{"compound": "rhombohedral CuFe2S4", "space_group": "R3m, no. 160", "method": "r2SCAN", "shear elastic modulus [GPa]": 53.3, "Young's modulus E [GPa]": 137, "Poisson's ratio σ": 0.29, "density [g/cm³]": 4.63, "inverse volume compressibility [GPa]": 107, "AU": 0.06}
{"compound": "rhombohedral Cs6OCl4", "space_group": "R-3c, no. 167", "method": "r2SCAN+rVV10", "shear elastic modulus [GPa]": 8.6, "Young's modulus E [GPa]": 21.9, "Poisson's ratio σ": 0.27, "density [g/cm³]": 3.86, "inverse volume compressibility [GPa]": 15.6, "AU": 0.15}
{"compound": "tetragonal K3Ta(O2)4 (potassium tetraperoxotantalate)", "space_group": "I-42m, no. 121", "method": "r2SCAN", "shear elastic modulus [GPa]": 18.7, "Young's modulus E [GPa]": 48.2, "Poisson's ratio σ": 0.29, "density [g/cm³]": 3.93, "inverse volume compressibility [GPa]": 36.6, "AU": 0.84}
{"compound": "monoclinic AgScSi2O6", "space_group": "C2/c, no. 15", "method": "r2SCAN", "shear elastic modulus [GPa]": 57.1, "Young's modulus E [GPa]": 148, "Poisson's ratio σ": 0.30, "density [g/cm³]": 4.33, "inverse volume compressibility [GPa]": 121, "AU": 0.54}
{"compound": "BaLaMg2Ru", "space_group": "P4/mmm", "method": "r2SCAN", "shear elastic modulus [GPa]": 21.9, "Young's modulus E [GPa]": 55.3, "Poisson's ratio σ": 0.27, "density [g/cm³]": 4.70, "inverse volume compressibility [GPa]": 37.0, "AU": 1.7}
{"compound": "La2CuAu", "space_group": "Pmc21", "method": "r2SCAN", "shear elastic modulus [GPa]": 16.9, "Young's modulus E [GPa]": 46.5, "Poisson's ratio σ": 0.37, "density [g/cm³]": 8.47, "inverse volume compressibility [GPa]": 61.5, "AU": 0.47}
{"compound": "tetragonal Zr5TaRu4", "space_group": "P4/mmm, no. 123", "method": "r2SCAN", "shear elastic modulus [GPa]": 82.3, "Young's modulus E [GPa]": 214, "Poisson's ratio σ": 0.30, "density [g/cm³]": 9.64, "inverse volume compressibility [GPa]": 178, "AU": 0.19}
{"compound": "C16H16BLiO20", "space_group": "I-4", "method": "r2SCAN+rVV10", "shear elastic modulus [GPa]": 7.1, "Young's modulus E [GPa]": 17.8, "Poisson's ratio σ": 0.25, "density [g/cm³]": 1.70, "inverse volume compressibility [GPa]": 11.8, "AU": 0.66}
{"compound": "tetragonal Cr2Mn2Fe2GeSi", "space_group": "P-4m2, no. 115", "method": "r2SCAN", "shear elastic modulus [GPa]": 52.8, "Young's modulus E [GPa]": 136, "Poisson's ratio σ": 0.29, "density [g/cm³]": 6.81, "inverse volume compressibility [GPa]": 107, "AU": 1.1}
{"compound": "rhombohedral Zr5C4O", "space_group": "R-3m, no. 166", "method": "r2SCAN", "shear elastic modulus [GPa]": 154, "Young's modulus E [GPa]": 374, "Poisson's ratio σ": 0.22, "density [g/cm³]": 6.67, "inverse volume compressibility [GPa]": 218, "AU": 0.03}
{"compound": "orthorhombic Mn3Al2B2", "space_group": "Cmmm, no. 65", "method": "r2SCAN", "shear elastic modulus [GPa]": 98.2, "Young's modulus E [GPa]": 231, "Poisson's ratio σ": 0.18, "density [g/cm³]": 5.22, "inverse volume compressibility [GPa]": 114, "AU": 1.3}
{"compound": "orthorhombic Ca2ZrRh3", "space_group": "Cmmm, no. 65", "method": "r2SCAN", "shear elastic modulus [GPa]": 39.9, "Young's modulus E [GPa]": 105, "Poisson's ratio σ": 0.32, "density [g/cm³]": 7.02, "inverse volume compressibility [GPa]": 96.1, "AU": 0.02}